First-principles data

Within r²SCAN, CdZn₂S₂Se (C222) (+1% (001) biaxial strain) is found to have an average volume per atom of 20.5 Å^3/atom.